* PuNi3-type YIr3(10-11) surface, outermost layer a half-occupied layer of Y, subsurface Ir: DFT (r2SCAN) workfunction 3.40 eV
* strontium pernitride(101) surface (I4/mmm, no. 139), outermost layer a half-occupied layer of Sr, subsurface N: DFT (r2SCAN) mean in-plane tensile surface stress -0.1 N/m
* TlDySe2 (R-3m), Se vacancy, in the growth that favours it most: r²SCAN+rVV10 with HSE06 band edges (remark: further charges may be stable) formation energy E_f of the defect with charge +2 for a Fermi level at the top of the valence band 1.29 eV, formation energy E_f of the defect with charge +1 for a Fermi level at the top of the valence band 1.77 eV, formation energy E_f of the defect with charge 0 for a Fermi level at the top of the valence band 2.59 eV
* lead tin telluride Pb3SnTe4 (P4/mmm, no. 123), (111) slab, outermost layer PbTe, subsurface PbTe and PbTe, from the bulk band edges: r²SCAN+rVV10 IP 4.22 eV